Simulation summary

According to MACE-MPA-0 (machine-learned potential), Pb₂GeO₄ (space group I4/mmm) has a volume per atom of 14.3 Å³ per atom.
According to r2SCAN meta-GGA, Ca₂MnO₃ (space group Immm) (uniaxial [010] strain of +2.4%) has a volume per atom of 13.0 Å³ per atom.